Calculated properties

rhombohedral YZr₂ in R3̄m, No. 166
functional: DFT-PBEsol
ρλ figure of merit for c-axis transport: 10.87 10⁻¹⁶ Ω m²

tetragonal Y₃Pd₂Cu in P4/mmm, No. 123
functional: DFT (r2SCAN)
ρλ figure of merit for c-axis transport: 17.29 10⁻¹⁶ Ω m²

rhombohedral Ta₂Mo₃Ni in R3̄m, No. 166, using the Ta₂V₃Ni cell parameters
functional: DFT (r2SCAN)
ρλ figure of merit for c-axis transport: 9.536 10⁻¹⁶ Ω m²

tetragonal RuLiZn₂ in P4/mmm, No. 123
functional: DFT (r2SCAN)
ρλ figure of merit for c-axis transport: 15.69 10⁻¹⁶ Ω m²

tetragonal BaAgAl in P4/nmm, No. 129
functional: DFT-PBEsol
ρλ figure of merit for c-axis transport: 39.28 10⁻¹⁶ Ω m²

rhombohedral SrMgCu₂ in R3m, No. 160, using the SrMgZn₂ cell parameters
functional: DFT-PBEsol
ρλ figure of merit for c-axis transport: 22.19 10⁻¹⁶ Ω m²

tetragonal HfNb₃P₂ in I4mm, No. 107
functional: DFT (r2SCAN)
ρλ figure of merit for c-axis transport: 10.29 10⁻¹⁶ Ω m²

tetragonal YRuRhAs₂ in I4̄m2, No. 119
functional: DFT (r2SCAN)
ρλ figure of merit for c-axis transport: 11.82 10⁻¹⁶ Ω m²

tetragonal ZnRhIn₂ in P4/mmm, No. 123
functional: DFT-PBEsol
ρλ figure of merit for c-axis transport: 16.38 10⁻¹⁶ Ω m²

cubic Y₃AlN in Pm3̄m, No. 221, -1.6% equibiaxial strain in (111)
functional: DFT-PBEsol
ρλ figure of merit for c-axis transport: 21.84 10⁻¹⁶ Ω m²
elastic strain energy: 7.130 meV/atom
avg. in-plane stress (+ = tension): -3.488 GPa

hexagonal MgAg₂Zn₃ in P6/mmm, No. 191
functional: DFT (r2SCAN)
ρλ figure of merit for c-axis transport: 10.30 10⁻¹⁶ Ω m²

rhombohedral LaScS₂ in R3m, No. 160
functional: DFT (r2SCAN)
ρλ figure of merit for c-axis transport: 56.88 10⁻¹⁶ Ω m²